Computed values

Crystal  Space group  Functional  n_a(589 nm)  Refractive index n_b at 589 nm  Index of refraction along c at a wavelength of 589 nm
La2CrSbO7  Imma  r2SCAN+U shifted to the HSE06 gap  2.09  2.04  2.05